Calculated properties

At the harmonic transition-state theory on RPBE//rev-vdW-DF2 level, the Langmuir–Hinshelwood step Al(CH3)3Cl* + WCl4* → Al(CH3)2Cl* + W(CH3)Cl4* on W(110) (remark: the barrier may be far too high, as the path may not begin at the reactant's lowest pose; the path may not begin at the reactant's pose; only an estimate, as no saddle converged) shows a log₁₀(k_−1/s⁻¹), reverse step, per site with θ = 1 for each reacting adsorbate, T = 300 °C of 0.6. At the harmonic transition-state theory on r2SCAN+rVV10//rev-vdW-DF2 level, the reaction Pt(CH3)2* → Pt(CH3)* + CH3* on Si-terminated PtSi(011) (axes b < a < c) (remark: the same calculation in rev-vdW-DF2 missed its lab check on barriers; the barrier may be too low, as DFT didn't follow the whole path; an earlier saddle may be higher) shows a log₁₀(k_−1/s⁻¹), reverse step, per site with θ = 1 for each reacting adsorbate, T = 300 °C of 4.3. According to harmonic transition-state theory on RPBE//rev-vdW-DF2, H abstraction from adsorbed BH2OC(CF3)(CHC(CF3)(O)), giving BHOC(CF3)(CHC(CF3)(O))* + H*, on Ir(211) (remark: the barrier may be far too high, as the path may not begin at the reactant's lowest pose) has a log₁₀(k_−1/s⁻¹), reverse step, per site with θ = 1 for each reacting adsorbate, T = 300 °C of 0.5 and a base-10 logarithm of the reactive sticking coefficient at 300 °C of -3.7. According to harmonic transition-state theory on optB88-vdW//rev-vdW-DF2, the reaction TiF4* + SiI3* → TiF3* + SiFI3* on Si-terminated C49-TiSi2(021) (axes a < c < b) (remark: the same calculation in rev-vdW-DF2 missed its lab check on barriers; the surface itself rearranges; further bonds break past the saddle) has a log₁₀(k_−1/s⁻¹), reverse step, per site with θ = 1 for each reacting adsorbate, T = 300 °C of 10.6. According to harmonic transition-state theory on RPBE//rev-vdW-DF2, AlH2(N(CH3)3)* → AlH(N(CH3)3)* + H* on Al/Co-terminated CoAl(110) has a log₁₀(k_−1/s⁻¹), reverse step, per site with θ = 1 for each reacting adsorbate, T = 300 °C of 9.6. At the harmonic transition-state theory on RPBE//rev-vdW-DF2 level, the dissociation of adsorbed CH3CNCH3 to adsorbed CH3NCCH2 and H on Sc/Si-terminated ScSi(010) (unit cell with c < a < b) shows a log₁₀(k_−1/s⁻¹), reverse step, per site with θ = 1 for each reacting adsorbate, T = 300 °C of 3.4. According to harmonic transition-state theory on r2SCAN+rVV10//rev-vdW-DF2, the reaction Co(iPr-dad)2* → Co(CH3CH(CH3)NCHCNCH(CH3)CH3)(iPr-dad)* + H* on Si-terminated CoSi2(111) (iPr-dad: 1,4-diisopropyl-1,4-diazabutadiene) (remark: the same calculation in rev-vdW-DF2 missed its lab check on barriers; close to its periodic image, so may depend on the cell's size) has a log₁₀(k_−1/s⁻¹), reverse step, per site with θ = 1 for each reacting adsorbate, T = 300 °C of -17.1. According to harmonic transition-state theory on optB88-vdW//rev-vdW-DF2, dissociation of adsorbed SiClI into SiI* and Cl* on Si-terminated t-MoSi2(112) (tetragonal) (remark: the same calculation in rev-vdW-DF2 missed its lab check on barriers; the surface itself rearranges) has a log₁₀(k_−1/s⁻¹), reverse step, per site with θ = 1 for each reacting adsorbate, T = 300 °C of 7.5. According to harmonic transition-state theory on rev-vdW-DF2, PH2* → PH* + H* on the Mo/N-terminated β-Mo2N(001) surface (remark: this method missed its lab check on barriers; the program warned about an electronic state; the saddle is mainly another motion than the bond's breaking) has a log₁₀(k_−1/s⁻¹), reverse step, per site with θ = 1 for each reacting adsorbate, T = 300 °C of 1.4. At the harmonic transition-state theory on RPBE//rev-vdW-DF2 level, the elementary step AlH2Br* → AlHBr* + H* on the Al-terminated (110) surface of γ-TiAl shows a log₁₀(k_−1/s⁻¹), reverse step, per site with θ = 1 for each reacting adsorbate, T = 300 °C of 9.0 and a base-10 logarithm of the reactive sticking coefficient at 300 °C of 0.0. At the harmonic transition-state theory on rev-vdW-DF2 level, the MoO(CH3)Cl2* + H* → MoOCl2* + CH4* step on the (110) surface of Mo (remark: this method missed its lab check on barriers; a lower path, on which other bonds change too, may exist; the barrier may be far too high, as the path may not begin at the reactant's lowest pose; further bonds break past the saddle) shows a log₁₀(k_−1/s⁻¹), reverse step, per site with θ = 1 for each reacting adsorbate, T = 300 °C of -0.1. At the harmonic transition-state theory on rev-vdW-DF2 level, Ru(CH2C(CH)CH2)(CO)3* → Ru(CO)3* + CH2C(CH)CH2* on Ru(0001) (remark: this method missed its lab check on barriers; only an estimate, as no saddle converged) shows a log₁₀(k_−1/s⁻¹), reverse step, per site with θ = 1 for each reacting adsorbate, T = 300 °C of 8.4. According to harmonic transition-state theory on RPBE//rev-vdW-DF2, the reaction Sc(MeCp)3* → Sc(cyclo[C(CH2)CHCHCHCH])(MeCp)2* + H* on Al/Sc-terminated Al3Sc(111) (remark: a bond is so stretched that an adsorbate may be little more than its pieces) has a log₁₀(k_−1/s⁻¹), reverse step, per site with θ = 1 for each reacting adsorbate, T = 300 °C of 9.5. At the harmonic transition-state theory on optB88-vdW//rev-vdW-DF2 level, the surface dissociation step TiI4* + * → TiI3* + I* on N/Ti-terminated TiN(100) (remark: the same calculation in rev-vdW-DF2 missed its lab check on barriers; DFT didn't follow the whole path) shows a log₁₀(k_−1/s⁻¹), reverse step, per site with θ = 1 for each reacting adsorbate, T = 300 °C of 0.2 and a base-10 logarithm of the reactive sticking coefficient at 300 °C of 0.0. According to harmonic transition-state theory on RPBE//rev-vdW-DF2, the surface dissociation step SiF4* + * → SiF3* + F* on Co/Si-terminated CoSi(100) (remark: DFT didn't follow the whole path) has a log₁₀(k_−1/s⁻¹), reverse step, per site with θ = 1 for each reacting adsorbate, T = 300 °C of -1.8 and a base-10 logarithm of the reactive sticking coefficient at 300 °C of -14.3. At the harmonic transition-state theory on r2SCAN+rVV10//rev-vdW-DF2 level, dissociation of adsorbed SiI3OC(CH3)(CHC(CH3)(O)) into adsorbed SiI2OC(CH3)(CHC(CH3)(O)) and an adsorbed I atom on the Si-terminated (111) surface of NiSi2 (remark: the same calculation in rev-vdW-DF2 missed its lab check on barriers) shows a log₁₀(k_−1/s⁻¹), reverse step, per site with θ = 1 for each reacting adsorbate, T = 300 °C of -3.8 and a base-10 logarithm of the reactive sticking coefficient at 300 °C of 0.0. According to harmonic transition-state theory on rev-vdW-DF2, dissociation of adsorbed MoO(OH)Cl2 into MoO2Cl2* and H* on Si-terminated Mo5Si3(110) (remark: this method missed its lab check on barriers; a lower path, on which other bonds change too, may exist; the barrier may be far too high, as the path may not begin at the reactant's lowest pose) has a log₁₀(k_−1/s⁻¹), reverse step, per site with θ = 1 for each reacting adsorbate, T = 300 °C of 2.6. According to harmonic transition-state theory on r2SCAN+rVV10//rev-vdW-DF2, H atom transfer from adsorbed CH3CCH to the Al-terminated θ-CuAl2(001) surface, leaving CH3CC* (remark: the same calculation in rev-vdW-DF2 missed its lab check on barriers; the surface itself rearranges) has a log₁₀(k_−1/s⁻¹), reverse step, per site with θ = 1 for each reacting adsorbate, T = 300 °C of 8.8. According to harmonic transition-state theory on rev-vdW-DF2, the elementary step Al(CH3CH(CH2)CH3)2* + RhCl(PF3)2* → Al(CH3CH(CH2)CH3)2Cl* + Rh(PF3)2* on RhAl(110) with mixed Al/Rh termination (remark: this method missed its lab check on barriers; an adsorbate has partly split; no saddle, as the path falls straight to the products) has a log₁₀(k_−1/s⁻¹), reverse step, per site with θ = 1 for each reacting adsorbate, T = 300 °C of 4.8. According to harmonic transition-state theory on r2SCAN+rVV10//rev-vdW-DF2, the reaction TaI5* + AlCl2* → TaI4* + AlCl2I* on the Al-terminated Al3Ta(110) surface (remark: the same calculation in rev-vdW-DF2 missed its lab check on barriers) has a log₁₀(k_−1/s⁻¹), reverse step, per site with θ = 1 for each reacting adsorbate, T = 300 °C of -0.8. According to harmonic transition-state theory on rev-vdW-DF2, the reaction TiCl4* + Si* → TiCl3* + SiCl* on Si-terminated TiSi(210) (axes b < c < a) (remark: this method missed its lab check on barriers) has a log₁₀(k_−1/s⁻¹), reverse step, per site with θ = 1 for each reacting adsorbate, T = 300 °C of 5.7. At the harmonic transition-state theory on RPBE//rev-vdW-DF2 level, the reaction SiFI2* → SiI2* + F* on Ni-terminated δ-Ni2Si(100) (axes b < a < c) (remark: a bond is so stretched that an adsorbate may be little more than its pieces) shows a log₁₀(k_−1/s⁻¹), reverse step, per site with θ = 1 for each reacting adsorbate, T = 300 °C of 5.6. According to harmonic transition-state theory on rev-vdW-DF2, the reaction O2* → 2 O* on Ru/Si-terminated CsCl-type RuSi(110) precovered with 13.4 O per nm² (0.97 nm² cell) (remark: this method missed its lab check on clean surfaces' barriers; the surface itself rearranges; the layer rearranges into a lower form than its reference; the layer has a lower arrangement that the search missed; the layer rearranges into a higher form than its reference, and a lower one may exist; may include a further rebuilding of the surface; the path may rise further; only an estimate, as no saddle converged) has a log₁₀(k_−1/s⁻¹), reverse step, per site with θ = 1 for each reacting adsorbate, T = 300 °C of -19.9. At the harmonic transition-state theory on RPBE//rev-vdW-DF2 level, Cl–H bond cleavage in adsorbed HCl, leaving Cl* and H*, on Mo3Si(110) with Si termination (remark: the saddle is mainly another motion than the bond's breaking) shows a log₁₀(k_−1/s⁻¹), reverse step, per site with θ = 1 for each reacting adsorbate, T = 300 °C of 8.0 and a base-10 logarithm of the reactive sticking coefficient at 300 °C of -2.5.